Calculated properties

(0001)-oriented Pd₃Zn surface [P6₃/mmc], film thickness 6.8 Å
functional: LDA
remark: doubtful: it includes the strain energy of another functional's geometry
E_surf: 1.74 J/m^2

MgTiN₂ [Pnma]
functional: PBE
unit-cell edge length a: 6.116 angstrom
lattice constant b: 4.282 angstrom
unit cell dimension c: 7.121 angstrom
ρ_calc: 3.569 g/cm³
nearest-neighbor distance averaged over all atoms: 1.982 angstrom
separation of the closest pair of atoms: 1.928 angstrom

YSc₃InN₅ [Imm2], neutral Sc-site vacancy (site 3 of 3), 30-atom supercell, referenced to the pure elements
functional: LDA
remark: doubtful: it includes the strain energy of another functional's geometry
formation energy: 9.24 eV

CuRh₃ [Pm3̄m]
functional: PBE
remark: doubtful
DOS within ~0.4 eV of EF: 1.565 states/eV per atom